First-principles data

| Formula | Symmetry | Method | Remark | Result |
|---|---|---|---|---|
| Er2MgSe4 spinel | - | PBE | 4f moments left out | net magnetization 0.00 μB per atom |
| orthorhombic TlMgPS4 | I222, #23 | HSE06 | - | computed minimum direct band gap 3.83 eV |
| Y6NiI10 | P-1 | r2SCAN+rVV10 | - | enthalpy of formation -1.41 eV/atom |
| monoclinic MgCoFe4O8 (magnesium cobalt iron oxide) | C2/m, #12 | G0W0@HSE06 | - | smallest direct QP gap between same-spin bands from one-shot GW on HSE06 2.63 eV; splitting between majority- and minority-spin conduction band edges in HSE06-based G0W0 0.75 eV; HSE06+G0W0 band gap 2.56 eV; valence band edge spin splitting (HSE06+G0W0) 0.50 eV |
| rhombohedral Pb2Al3I13 (lead aluminum iodide) | R32, #155 | PBE | - | average volume per atom 84.6 Å³/atom |
| hexagonal actinium(III) bromide (AcBr3) | P63/m, #176 | r2SCAN | - | net magnetization 0.00 μB per atom |
| orthorhombic NiMnFeCl6 (nickel manganese iron chloride) | Pnn2, #34 | a study of an altermagnet's splitting in HSE06 (with r2SCAN's k-mesh correction) | from a coarse k-mesh | average altermagnetic spin splitting (HSE06) 0.094 eV |
| trigonal La3Os2Cu2Br2 (lanthanum osmium copper bromide) | P3m1, #156 | PBE | - | ρ_calc 7.05 g/cm^3; signed distance to the hull of all other phases (positive above) 61 meV/atom; cohesive energy 5.07 eV/atom; DOS at the Fermi level 0.94 per eV per atom |